Calculated properties

| formula | case | method | remark | result |
|---|---|---|---|---|
| interstitial H in amorphous Ga-Zn oxide (Ga:Zn = 5:1) | mean over 9 sites with 1 Ga around the site | hybrid DFT (HSE06) | a learned potential made the glass; not checked against measurements | minimum single-hop migration barrier of H among metal sites, q = -1 0.86 eV |
| amorphous Al2O3 with 7.2 OH per nm² | isopropoxodimethylaluminium adsorbed on a full inhibitor layer of (dimethylamino)trimethylsilane (bound by SiMe3(NMe2) + H* → SiC3H9* + C2H7N; 2.7 per nm²), less one molecule per cell,, 1.11 nm² cell | r2SCAN+rVV10 | not checked against measurements; one patch of a glass that a learned potential made; the slab has a lower form | molecular adsorption energy (negative if bound) -2.40 eV |
| monoclinic hafnium dioxide | H_{i}-C_{O} associate, charge 0, spin 1/2, on the O site with 3 Hf at a mean 2.08 Å, about C1 symmetry, nucleus: C with 1 H at 1.10 Å and 3 Hf at 2.18 to 2.30 Å, part of the defect and with the most spin | r2SCAN on HSE06 geometries | this charge is never the stable one | N↑ − N↓ in the atom's Voronoi cell 0.684 electrons |
| diffusion of the Sc self-interstitial along the coincidence interface of Al3Sc(111) with N-terminated TiN(111) | matched at 1:4 surface cells, rotated by 0°, TiN strained by -3.4% and -3.4% | DFT (r2SCAN) | this method missed its lab check; an idealized interface; the defect's lowest form includes an antisite, and might come apart; a path might leave an antisite behind | activation energy for migration along [10-1] 2.64 eV; activation energy for migration along [-12-1] 2.64 eV; lowest activation energy for migration along the boundary minus that in the bulk 1.84 eV; migration barrier in the easiest direction minus the bulk's, plus the segregation energy -0.22 eV |